DFT results

Crystal & Symmetry & Case & Method & Remark & ²⁹Si HFC A_xx (principal value of smallest magnitude) [MHz] & Intermediate-magnitude principal value of the ²⁹Si hyperfine tensor [MHz] & ²⁹Si principal hyperfine coupling constant of largest magnitude [MHz] \\
\hline
β-silicon nitride & No. 176 & Si-site Mg (MgSi), charge 0, spin 1, about Cs symmetry, nucleus: Si with 4 N at 1.65 to 1.77 Å, 3.56 Å from the atom with the most spin, mean of 2 alike & HSE & the isotropic part lacks core polarization & 2.19 & 2.66 & 2.87 \\
α-quartz silica & No. 154 & C–vacancy defect pair (CSi–VSi), charge -3, spin 1/2, about C1 symmetry, nucleus: Si with 4 O at 1.60 to 1.64 Å, 1.6 Å from the atom with the most spin & HSE & HSE06, which gave the structure, may spread the hole too far; the isotropic part lacks core polarization & 28.5 & 34.3 & 36.4 \\
diamond cubic silicon & - & Nb interstitial defect (Nb_i), charge +1, spin 1, about C3v symmetry, nucleus: Si with 4 Si at 2.33 to 2.36 Å, 4.82 Å from the atom with the most spin, mean of 3 alike & HSE & sensitive to the k-mesh; the isotropic part lacks core polarization & -14.3 & -14.5 & -20.0 \\
zinc blende silicon carbide & - & O–vacancy defect pair (OC–VSi), 3C polytype, charge 0, spin 1, about C3v symmetry, nucleus: Si with 4 C at 1.88 to 1.89 Å, 4.66 Å from the atom with the most spin, mean of 6 alike & HSE & the isotropic part lacks core polarization & -1.09 & -1.17 & -2.44 \\
zinc blende SiGe & No. 216 & vacancy–H defect pair (V_Si–H_i), an ordered alloy, charge -2, spin 1/2, about Cs symmetry, nucleus: Si with 4 Ge at 2.40 Å, 6.19 Å from the atom with the most spin, mean of 2 alike & HSE & the isotropic part lacks core polarization & -5.69 & -5.98 & -8.76 \\
hafnon (hafnium silicate) & - & O-site N (NO), charge +2, spin 1/2, about C1 symmetry, nucleus: Si with 3 O at 1.59 to 1.60 Å and 1 N at 1.84 Å, 1.84 Å from the atom with the most spin & HSE & a lower, rearranged state exists; the isotropic part lacks core polarization & 22.1 & 22.3 & 22.6 \\
sinoite (disilicon dinitride oxide) & - & nitrogen–silicon divacancy (VN–VSi), charge 0, spin 1/2, about C1 symmetry, nucleus: Si with 1 O at 1.63 Å and 3 N at 1.72 to 1.73 Å, 1.72 Å from the atom with the most spin, mean of 2 alike & HSE & the isotropic part lacks core polarization & 29.9 & 31.6 & 32.2 \\
baddeleyite-type hafnium oxide & - & Si–vacancy defect pair (SiHf–VHf), charge -3, spin 1/2, about C1 symmetry, nucleus: Si with 4 O at 1.58 to 1.72 Å and 1 Hf at 2.84 Å, part of the defect, 3.41 Å from the atom with the most spin & HSE & the isotropic part lacks core polarization & -0.36 & 0.70 & 0.79 \\